Relaxed structures from a DFT study of the Ga vacancy at the Ga core of the Frank partial of vacancy type in GaAs (F-43m)

They can include metastable forms and reference structures, such as a clean host or a free molecule. Learned potentials proposed many of the starting structures, and made any amorphous part.

The defect in the dipole's cell (As308Ga307, charge -1), relaxed in r2SCAN:
615
Lattice="21.3215 -21.2769 -1.8854 20.0624 21.2769 1.9412 0 0 16.0337" pbc="T T T"
As 23.975 -11.859 0.049
Ga 26.294 -11.011 0.028
As 26.297 -8.545 0.033
Ga 28.537 -7.532 0.008
As 33.066 -7.43 0.032
Ga 7.867 -6.646 0.043
As 28.45 -5.082 0.023
Ga 24.019 -4.509 0.042
As 7.915 -4.173 0.031
Ga 30.643 -4.071 0.03
As 35.294 -3.723 0.049
Ga 10.278 -3.619 -0.032
Ga 3.358 -2.957 0.03
As 24.191 -2.085 0.04
Ga 26.514 -1.219 0.024
As 3.503 -0.47 0.042
As 37.731 -0.352 0.048
As 19.111 -18.34 0.09
Ga 21.495 -17.574 0.093
As 21.587 -15.11 0.072
Ga 23.943 -14.325 0.059
Ga 16.94 -14.104 0.075
As 17 -11.637 0.069
Ga 19.345 -10.944 0.064
Ga 12.427 -10.41 0.076
As 19.381 -8.493 0.062
As 12.443 -7.953 0.089
Ga 21.703 -7.742 0.052
Ga 14.811 -7.391 0.059
Ga 35.279 -6.246 0.05
As 21.719 -5.297 0.053
As 14.844 -4.958 0.061
Ga 17.189 -4.325 0.066
Ga 37.654 -2.845 0.054
As 17.241 -1.906 0.089
Ga 19.558 -1.174 0.069
Ga 12.7 -0.591 0.094
Ga 14.955 2.122 0.217
As 12.598 1.741 0.871
Ga 9.474 7.582 1.786
Ga 31.789 0.971 1.861
As 7.362 6.194 1.938
As 14.095 7.664 1.924
As 9.534 10.044 1.876
As 16.312 11.03 1.949
Ga 11.685 11.354 1.912
Ga 27.46 -14.276 2.033
As 27.474 -11.771 2.039
Ga 29.682 -10.596 2.008
As 29.748 -8.123 2.026
Ga 25.144 -7.755 2.046
Ga 31.876 -6.754 2.036
As 4.509 -3.838 2.032
Ga 6.896 -3.168 2.034
Ga 34.095 -2.861 2.034
Ga 23.016 -1.257 2.032
As 7.176 -0.651 2.023
As 34.064 -0.275 2.033
Ga 4.818 0.32 2.021
As 23.003 1.172 2.043
Ga 25.326 1.924 2.029
As 4.971 2.824 2.01
As 32.153 3.455 2.004
Ga 7.377 3.614 2.017
Ga 34.53 4.016 2.018
As 25.319 4.337 2.022
As 18.54 4.524 2.044
Ga 27.678 4.877 1.998
Ga 20.833 5.298 2.026
As 34.649 6.508 2.011
As 27.732 7.323 1.999
As 20.85 7.739 1.993
Ga 30.103 7.852 2.007
Ga 23.168 8.47 1.996
Ga 16.342 8.588 1.963
As 30.122 10.313 1.999
As 23.192 10.916 1.982
Ga 25.534 11.592 1.988
Ga 18.619 11.867 1.964
As 25.565 14.043 1.977
As 18.643 14.323 1.954
Ga 20.983 15.104 1.966
As 21.05 17.564 1.958
As 22.684 -18.403 2.102
Ga 17.934 -17.492 2.092
As 25.12 -15.139 2.066
As 18.062 -15.013 2.079
Ga 20.421 -14.275 2.076
As 20.478 -11.812 2.067
As 13.544 -11.344 2.07
Ga 22.813 -11.039 2.056
Ga 15.894 -10.72 2.072
As 22.837 -8.583 2.055
As 15.92 -8.268 2.073
As 8.958 -7.573 2.055
Ga 18.266 -7.62 2.067
Ga 11.307 -6.968 2.063
As 25.136 -5.311 2.05
As 18.293 -5.183 2.07
As 11.322 -4.482 2.069
Ga 20.608 -4.449 2.058
Ga 27.376 -4.344 2.102
As 31.895 -4.195 2.07
Ga 13.73 -4.113 2.066
As 20.698 -2.014 2.054
As 27.644 -1.944 2.128
As 13.702 -1.717 2.074
Ga 16.079 -1.073 2.079
Ga 38.963 0.456 2.051
As 16.256 1.32 2.091
Ga 18.527 2.093 2.061
Ga 13.995 5.27 2.126
As 11.57 4.754 2.536
As 12.744 1.504 3.385
As 10.85 6.894 3.661
Ga 29.526 -1.654 3.825
Ga 12.898 8.291 3.905
As 12.893 10.726 3.921
As 15.153 14.257 3.941
As 17.512 17.601 3.948
As 19.98 20.878 3.949
Ga 26.275 -11.029 4.047
As 26.281 -8.571 4.05
As 12.446 -7.942 4.044
Ga 28.512 -7.567 4.04
As 33.071 -7.437 4.034
As 35.284 -3.722 4.041
Ga 3.359 -2.961 4.029
Ga 19.561 -1.166 4.048
As 3.509 -0.475 4
Ga 1.171 0.399 3.995
As 30.548 0.516 3.979
Ga 35.361 0.512 4.023
Ga 21.871 2.011 4.045
Ga 15.043 2.117 4.027
As 8.555 2.618 4.045
As 35.618 3.044 4.028
Ga 3.751 3.658 3.995
As 28.733 4.091 4.049
As 21.923 4.447 4.035
Ga 31.122 4.45 4.023
Ga 24.236 5.177 4.037
Ga 17.436 5.348 4.045
As 31.207 6.917 4.014
Ga 33.569 7.469 4.017
As 24.277 7.61 4
As 17.443 7.782 3.987
Ga 26.621 8.25 3.982
Ga 19.742 8.584 3.998
As 26.646 10.691 3.985
As 19.753 11.033 3.975
Ga 29.017 11.241 4
Ga 15.136 11.779 3.951
Ga 22.081 11.792 3.983
As 22.124 14.25 3.972
Ga 24.478 14.963 3.983
Ga 17.473 15.133 3.955
Ga 19.879 18.401 3.957
As 19.109 -18.343 4.1
Ga 21.494 -17.581 4.106
As 21.581 -15.117 4.084
Ga 23.936 -14.336 4.074
Ga 16.938 -14.112 4.081
As 23.961 -11.871 4.063
As 16.997 -11.646 4.074
Ga 19.341 -10.951 4.072
Ga 12.434 -10.399 4.059
As 19.374 -8.502 4.07
Ga 21.695 -7.753 4.062
Ga 14.809 -7.372 4.083
Ga 7.859 -6.642 4.059
Ga 35.28 -6.244 4.05
As 21.7 -5.312 4.064
As 28.511 -5.177 4.062
As 14.835 -4.933 4.093
Ga 23.997 -4.535 4.061
Ga 17.186 -4.322 4.075
As 7.9 -4.166 4.063
Ga 30.53 -3.808 4.084
Ga 37.645 -2.844 4.061
As 24.044 -2.107 4.083
As 17.243 -1.903 4.062
Ga 26.311 -1.27 4.06
Ga 12.703 -0.783 4.132
As 37.719 -0.35 4.051
Ga 8.249 0.114 4.148
As 26.382 1.121 4.064
As 19.565 1.265 4.09
As 15.171 4.511 4.087
Ga 10.267 -3.643 4.175
Ga 11.028 3.099 4.25
As 10.35 -1.223 4.814
Ga 28.61 1.789 4.793
Ga 9.557 7.345 5.783
As 9.596 9.899 5.826
As 7.349 6.157 5.899
As 13.996 7.534 5.938
Ga 11.682 11.336 5.917
Ga 27.494 -14.303 6.047
As 27.49 -11.797 6.037
Ga 29.718 -10.657 5.959
As 29.78 -8.182 6.007
Ga 31.891 -6.757 6.039
As 31.895 -4.252 6.049
As 4.473 -3.855 6.042
As 34.129 -0.335 6.039
Ga 4.67 0.341 6.03
Ga 31.912 0.846 6.008
Ga 25.223 1.905 6.049
As 4.954 2.825 5.998
As 32.149 3.393 6.023
Ga 7.377 3.607 6.017
Ga 34.519 4.009 6.03
As 25.341 4.335 6.034
Ga 27.675 5.042 6.029
Ga 20.817 5.288 6.04
As 34.645 6.5 6.024
As 27.713 7.442 6.014
As 20.862 7.732 5.998
Ga 30.109 7.867 6.013
Ga 16.255 8.52 5.98
Ga 23.177 8.472 6.003
As 30.132 10.324 6.007
As 23.193 10.916 5.99
As 16.286 10.984 5.961
Ga 25.539 11.571 5.996
Ga 18.598 11.843 5.975
As 25.565 14.028 5.99
As 18.632 14.306 5.963
Ga 20.975 15.094 5.972
As 21.049 17.558 5.962
As 22.694 -18.404 6.113
Ga 17.932 -17.493 6.1
As 25.137 -15.143 6.075
As 18.057 -15.012 6.088
Ga 20.416 -14.276 6.085
As 20.475 -11.812 6.077
As 13.533 -11.325 6.077
Ga 22.809 -11.037 6.067
Ga 15.892 -10.735 6.078
As 22.837 -8.581 6.065
As 15.918 -8.289 6.076
Ga 25.145 -7.749 6.055
As 8.972 -7.581 6.061
Ga 18.26 -7.628 6.075
Ga 11.356 -7.096 6.076
As 25.149 -5.303 6.058
As 18.28 -5.194 6.078
As 11.408 -4.666 6.083
Ga 20.592 -4.458 6.068
Ga 27.407 -4.354 6.061
Ga 13.742 -4.01 6.099
Ga 6.838 -3.169 6.064
Ga 34.079 -2.935 6.052
As 20.625 -2.024 6.076
As 27.729 -1.936 6.055
As 13.85 -1.564 6.138
Ga 22.93 -1.258 6.073
Ga 16.198 -1.029 6.081
As 6.926 -0.636 6.084
Ga 38.966 0.452 6.056
As 22.937 1.169 6.057
As 16.056 1.374 6.133
Ga 18.392 2.11 6.079
As 18.512 4.537 6.069
Ga 13.899 5.084 6.073
As 12.11 3.439 6.384
As 10.382 -1.186 7.341
Ga 28.608 1.805 7.268
As 10.705 6.876 7.839
Ga 12.83 8.217 7.931
As 12.872 10.681 7.928
As 15.143 14.252 7.946
Ga 26.287 -11.032 8.045
As 26.291 -8.577 8.049
Ga 28.538 -7.605 8.024
As 33.072 -7.444 8.046
As 28.519 -5.204 8.039
As 7.916 -4.174 8.048
Ga 10.278 -3.618 7.985
Ga 3.358 -2.958 8.046
Ga 26.354 -1.253 8.04
Ga 8.336 0.21 7.962
Ga 1.167 0.399 8.034
As 30.534 0.48 8.028
As 26.391 1.135 8.039
As 8.587 2.827 8.044
As 35.617 3.039 8.036
Ga 3.77 3.657 8.004
As 28.735 4.101 8.017
As 21.923 4.451 8.044
Ga 31.124 4.456 8.017
Ga 24.232 5.185 8.021
As 31.208 6.92 8.017
Ga 33.566 7.483 8.023
As 24.273 7.616 8.016
As 17.45 7.782 7.983
Ga 26.617 8.256 8.039
Ga 19.748 8.58 7.994
As 26.642 10.693 8.015
As 19.753 11.029 7.981
Ga 29.013 11.237 8.01
Ga 15.113 11.767 7.954
Ga 22.08 11.786 7.991
As 22.114 14.242 7.981
Ga 24.465 14.949 7.988
Ga 17.467 15.13 7.961
As 17.511 17.601 7.953
Ga 19.884 18.403 7.964
As 20.003 20.881 7.955
As 19.108 -18.342 8.105
Ga 21.492 -17.578 8.109
As 21.583 -15.115 8.088
Ga 23.939 -14.333 8.076
Ga 16.939 -14.107 8.093
As 23.969 -11.871 8.066
As 16.997 -11.641 8.086
Ga 19.341 -10.949 8.081
Ga 12.426 -10.413 8.094
As 19.373 -8.5 8.079
As 12.441 -7.955 8.106
Ga 21.694 -7.751 8.069
Ga 14.808 -7.393 8.076
Ga 7.867 -6.646 8.06
Ga 35.278 -6.253 8.066
As 21.7 -5.308 8.07
As 14.839 -4.961 8.078
Ga 23.999 -4.534 8.059
Ga 17.183 -4.328 8.084
Ga 30.553 -3.853 8.051
As 35.288 -3.731 8.063
Ga 37.645 -2.848 8.069
As 24.075 -2.104 8.058
As 17.22 -1.908 8.106
Ga 29.496 -1.698 8.057
Ga 19.527 -1.169 8.087
Ga 12.703 -0.592 8.111
As 3.503 -0.471 8.058
As 37.718 -0.354 8.061
Ga 35.361 0.507 8.055
As 19.563 1.262 8.056
Ga 21.864 2.017 8.062
As 15.113 4.528 8.118
Ga 17.393 5.35 8.08
Ga 14.957 2.122 8.235
Ga 10.731 4.366 8.157
As 12.6 1.741 8.888
Ga 9.474 7.576 9.802
As 14.09 7.67 9.94
As 9.536 10.034 9.892
Ga 11.685 11.347 9.927
Ga 29.689 -10.614 10.03
As 29.768 -8.155 10.044
Ga 27.409 -4.361 10.029
As 31.9 -4.263 10.047
As 4.509 -3.838 10.049
Ga 6.897 -3.167 10.05
As 27.714 -1.938 10.044
As 7.177 -0.651 10.039
Ga 4.818 0.319 10.037
Ga 31.861 0.963 10.05
As 4.971 2.822 10.026
As 32.153 3.453 10.04
Ga 7.376 3.612 10.033
Ga 34.533 4.018 10.038
As 25.304 4.351 10.043
Ga 20.832 5.299 10.049
As 7.361 6.19 9.954
As 34.647 6.508 10.029
As 27.729 7.336 10.028
As 20.85 7.74 10.013
Ga 30.105 7.846 10.026
Ga 23.167 8.472 10.019
Ga 16.34 8.589 9.979
As 30.123 10.308 10.016
As 23.192 10.917 10.001
As 16.307 11.032 9.966
Ga 25.535 11.588 10.011
Ga 18.616 11.866 9.981
As 25.566 14.041 9.997
As 18.639 14.323 9.971
Ga 20.98 15.102 9.982
As 21.049 17.563 9.974
As 22.683 -18.404 10.117
Ga 17.935 -17.492 10.108
As 25.119 -15.143 10.083
As 18.062 -15.013 10.097
Ga 20.421 -14.276 10.094
Ga 27.46 -14.282 10.051
As 20.478 -11.812 10.084
As 27.475 -11.781 10.056
As 13.542 -11.346 10.087
Ga 22.813 -11.039 10.072
Ga 15.893 -10.722 10.09
As 22.839 -8.583 10.069
As 15.916 -8.27 10.091
Ga 25.148 -7.753 10.054
As 8.958 -7.574 10.071
Ga 18.262 -7.623 10.084
Ga 11.306 -6.969 10.081
Ga 31.895 -6.764 10.052
As 25.15 -5.307 10.056
As 18.285 -5.187 10.088
As 11.321 -4.483 10.086
Ga 20.598 -4.452 10.075
Ga 13.729 -4.114 10.085
Ga 34.066 -2.921 10.06
As 20.655 -2.016 10.072
As 13.699 -1.717 10.095
Ga 22.954 -1.246 10.051
Ga 16.076 -1.072 10.104
As 34.077 -0.307 10.053
Ga 38.959 0.454 10.064
As 22.99 1.181 10.063
As 16.256 1.32 10.113
Ga 25.311 1.943 10.061
Ga 18.526 2.094 10.085
As 18.54 4.525 10.064
Ga 27.656 4.897 10.053
Ga 13.995 5.274 10.142
As 11.57 4.756 10.552
As 12.744 1.504 11.403
As 10.849 6.895 11.681
Ga 12.896 8.294 11.925
As 12.888 10.729 11.943
Ga 28.512 -7.572 12.031
As 28.509 -5.183 12.031
Ga 30.534 -3.827 12.01
Ga 3.359 -2.96 12.044
As 24.046 -2.106 12.044
As 3.508 -0.475 12.016
Ga 1.169 0.398 12.01
Ga 15.041 2.119 12.046
As 35.62 3.046 12.047
Ga 3.75 3.656 12.011
As 31.207 6.914 12.035
Ga 33.568 7.467 12.037
As 24.278 7.611 12.023
As 17.441 7.784 12.004
Ga 26.625 8.242 12.021
Ga 19.74 8.585 12.017
As 26.647 10.684 12.01
As 19.751 11.034 11.992
Ga 29.017 11.24 12.017
Ga 15.133 11.78 11.97
Ga 22.08 11.792 12.002
As 15.149 14.257 11.961
As 22.123 14.25 11.99
Ga 24.478 14.963 12
Ga 17.47 15.132 11.973
As 17.509 17.6 11.963
Ga 19.877 18.4 11.973
As 19.978 20.877 11.963
As 19.111 -18.342 12.117
Ga 21.494 -17.581 12.122
As 21.582 -15.117 12.101
Ga 23.936 -14.336 12.09
Ga 16.939 -14.11 12.099
As 23.961 -11.872 12.079
As 16.998 -11.644 12.091
Ga 19.343 -10.95 12.088
Ga 26.274 -11.03 12.059
Ga 12.433 -10.4 12.076
As 26.281 -8.573 12.06
As 19.375 -8.501 12.086
As 12.445 -7.943 12.062
Ga 21.696 -7.753 12.074
Ga 14.809 -7.372 12.101
As 33.073 -7.44 12.064
Ga 7.859 -6.642 12.075
Ga 35.281 -6.246 12.078
As 21.701 -5.311 12.075
As 14.835 -4.934 12.111
Ga 23.998 -4.533 12.056
Ga 17.185 -4.322 12.095
As 7.9 -4.166 12.08
As 35.286 -3.724 12.067
Ga 37.646 -2.845 12.077
As 17.243 -1.903 12.088
Ga 26.312 -1.266 12.06
Ga 19.561 -1.167 12.082
As 37.723 -0.351 12.066
As 30.581 0.487 12.086
Ga 35.37 0.515 12.051
As 26.41 1.123 12.061
As 19.567 1.265 12.113
Ga 21.874 2.01 12.076
As 8.554 2.618 12.062
As 28.74 4.067 12.074
As 21.922 4.446 12.059
Ga 31.125 4.448 12.068
As 15.169 4.514 12.104
Ga 24.234 5.178 12.068
Ga 17.434 5.35 12.065
Ga 10.267 -3.643 12.193
Ga 29.531 -1.669 12.205
Ga 12.704 -0.783 12.152
Ga 8.249 0.114 12.165
Ga 11.027 3.099 12.265
As 10.35 -1.222 12.833
Ga 28.635 1.773 12.865
Ga 9.558 7.343 13.808
As 7.349 6.157 13.919
As 9.595 9.898 13.856
Ga 11.683 11.333 13.948
Ga 29.712 -10.64 13.982
As 29.761 -8.152 14.026
Ga 27.377 -4.337 13.988
As 31.899 -4.195 14.027
As 27.674 -1.942 13.965
Ga 4.669 0.342 14.047
As 4.954 2.826 14.016
Ga 7.376 3.607 14.035
As 34.648 6.501 14.043
As 27.721 7.401 14.044
As 13.995 7.536 13.956
As 20.862 7.731 14.017
Ga 30.106 7.869 14.031
Ga 16.253 8.521 13.998
Ga 23.177 8.471 14.024
As 30.129 10.325 14.023
As 23.193 10.915 14.008
As 16.285 10.985 13.979
Ga 25.539 11.572 14.015
Ga 18.596 11.844 13.992
As 25.564 14.029 14.007
As 18.631 14.307 13.98
Ga 20.974 15.095 13.989
As 21.049 17.559 13.978
As 22.695 -18.402 14.13
Ga 17.934 -17.49 14.118
As 25.138 -15.14 14.092
As 18.06 -15.01 14.106
Ga 20.418 -14.274 14.103
Ga 27.494 -14.298 14.066
As 20.476 -11.81 14.094
As 27.489 -11.788 14.054
As 13.535 -11.321 14.094
Ga 22.809 -11.036 14.083
Ga 15.894 -10.731 14.095
As 22.836 -8.58 14.079
As 15.922 -8.285 14.093
Ga 25.142 -7.75 14.062
As 8.972 -7.58 14.077
Ga 18.265 -7.624 14.092
Ga 11.356 -7.096 14.093
Ga 31.877 -6.755 14.056
As 25.138 -5.306 14.063
As 18.29 -5.19 14.095
As 11.408 -4.666 14.1
Ga 20.604 -4.454 14.085
Ga 13.742 -4.009 14.117
As 4.472 -3.853 14.058
Ga 6.838 -3.168 14.081
Ga 34.113 -2.885 14.077
As 20.67 -2.022 14.094
Ga 22.994 -1.268 14.091
Ga 16.201 -1.029 14.106
As 6.925 -0.635 14.1
As 34.146 -0.31 14.062
Ga 38.97 0.454 14.073
As 22.965 1.161 14.075
Ga 25.258 1.889 14.063
Ga 18.393 2.109 14.099
As 32.156 3.391 14.059
Ga 34.518 4.009 14.052
As 25.352 4.321 14.052
As 18.511 4.536 14.088
Ga 27.699 4.987 14.077
Ga 13.897 5.086 14.09
Ga 20.816 5.287 14.062
As 13.851 -1.564 14.159
Ga 31.895 0.838 14.171
As 16.056 1.375 14.152
As 12.107 3.442 14.398
As 10.381 -1.187 15.359
Ga 28.773 1.623 15.352
As 10.707 6.872 15.861
As 30.549 0.024 16.032
Ga 8.335 0.209 15.98
As 26.454 1.155 16.05
Ga 3.77 3.659 16.021
As 28.775 3.992 16.039
Ga 31.135 4.479 16.033
Ga 24.24 5.172 16.037
As 31.207 6.936 16.033
Ga 33.567 7.486 16.04
As 24.277 7.607 16.032
As 17.45 7.782 15.999
Ga 12.831 8.214 15.954
Ga 19.747 8.581 16.01
As 12.875 10.678 15.954
As 26.642 10.688 16.029
As 19.753 11.03 15.998
Ga 29.012 11.238 16.026
Ga 15.115 11.765 15.974
Ga 22.079 11.788 16.008
As 22.115 14.244 15.997
As 15.146 14.251 15.969
Ga 24.465 14.952 16.004
Ga 17.469 15.131 15.98
As 17.513 17.602 15.97
Ga 19.886 18.404 15.98
As 20.005 20.882 15.971
Ga 1.168 0.401 16.051
Ga 35.377 0.505 16.079
As 19.573 1.258 16.071
Ga 21.878 2.007 16.074
As 8.586 2.827 16.062
As 35.624 3.039 16.054
As 21.929 4.444 16.059
As 15.111 4.527 16.133
Ga 17.391 5.351 16.097
Ga 26.621 8.249 16.05
Ga 10.731 4.362 16.177
